compound, symmetry, functional, density ρ [g cm⁻³], cohesive energy (E_coh) [eV atom⁻¹], density of states at the Fermi level [per eV per atom]
LiBi2, P4/mmm, r²SCAN+rVV10, 8.75, 2.48, 0.359